hydroxylated monoclinic ZrO2(-111), with 4.5 bridging OH per nm², surface Zr atom (bonded to 6 O; 1.8 Å below the adsorbate-free surface's top heavy atom) beside reacted HfCp(NMe2)3 (turned into C11H24HfN3 (with H from the slab, on O)), coverage 0.75 per nm² / r2SCAN on r2SCAN+rVV10 geometries (remark: other products may be lower) / ground-state partial charge on Zr from Bader analysis 2.61 e